A Ga atom (bonded to 4 O; 3.01 Å from the defect) at an O vacancy holding one H (charge -1; as H on metal; the missing O was bonded to 4 In; nearest metals In at 1.9 Å, In at 2.0 Å, In at 2.5 Å, In at 2.7 Å and Ga at 3.6 Å) in low-density non-crystalline InGaZnO₄ (mass density 5.53 g/cm³) was studied in HSE06 on r2SCAN geometries (remark: such values missed their lab check; a learned potential made the glass; metals trap two of the electrons, and in HSE06 such forms are almost never as stable as charge +1; includes a lasting rearrangement of the glass), where its ⁷¹Ga quadrupolar coupling constant C_Q equals 12.1 MHz.